{"formula": "BaAgPdRuO5", "sg": "#47", "xc": "DFT (r2SCAN)", "formation energy [eV atom⁻¹]": -1.17}
{"formula": "KMn(CO3)2", "sg": "#2", "xc": "r2SCAN+U", "theoretical density [g/cm³]": 2.90, "formation energy ΔE_cp relative to the most competing phases [meV atom⁻¹]": -40}